Simulation summary

Formula; Symmetry; Method; Formation energy per atom [eV per atom]
Sr3Au2O4; Pnnm; r2SCAN meta-GGA; -2.03
Tl2Ba2GeSe5; P21; r2SCAN meta-GGA; -1.15
Ca2SnS4; Pmn21; r2SCAN+rVV10; -1.53
Zn2Al2PN5; Cc; r2SCAN+rVV10; -1.02
GdNbSiN4; Fddd; r2SCAN meta-GGA; -1.25
LiInSe2; Pmc2_1; r2SCAN+rVV10; -1.02
CuMgO2; Pmma; r2SCAN+U; -1.90
Ir2WTe6; R3m; r2SCAN+rVV10; -0.19
Li4CoFeS4; I-4; r2SCAN meta-GGA; -1.03
CuAuO(SeO3); P-1; r2SCAN+rVV10; -0.57
Al2V2O7; C2/c; HSE06 hybrid DFT; -2.78
GeSbTe; P-3m1; vdW-DF3-opt2; -0.03